RhCl(PF3)2 adsorbed on Rh(211) precovered with 7.3 CO per nm², 1.78 nm² cell
functional: optB88-vdW//rev-vdW-DF2
remark: the same calculation in rev-vdW-DF2 missed its lab check on clean surfaces; it may split as it lands; a bond is so stretched that an adsorbate may be little more than its pieces; an adsorbed state may be short-lived
weakening of adsorption relative to the clean surface (positive if weaker): 0.96 eV

HCOOH adsorbed on Ru(0001) precovered with 1.3 chd per nm², 1.59 nm² cell, chd: 1,3-cyclohexadiene
functional: RPBE//rev-vdW-DF2
remark: the same calculation in rev-vdW-DF2 missed its lab check on clean surfaces; the search may have missed a lower arrangement of the layer; the clean surface's cell may differ in width
weakening of adsorption relative to the clean surface (positive if weaker): 0.18 eV

SiH2I adsorbed on Si-terminated tetragonal MoSi2(112) precovered with 3.6 (Cp) per nm², cell cross-section 1.65 nm^2
functional: RPBE//rev-vdW-DF2
remark: the same calculation in rev-vdW-DF2 missed its lab check on clean surfaces; the layer rearranges into a higher form than its reference, and a lower one may exist; the search may have missed a lower arrangement of the layer; the clean surface's cell may differ in width
weakening of adsorption relative to the clean surface (positive if weaker): 1.55 eV

Cl-precovered Mo(110) (8.9 Cl per nm²) with adsorbed CH3CH2OH, cell cross-section 1.12 nm^2
functional: optB88-vdW//rev-vdW-DF2
remark: the same calculation in rev-vdW-DF2 missed its lab check on clean surfaces; it binds differently on the clean surface
weakening of adsorption relative to the clean surface (positive if weaker): 0.62 eV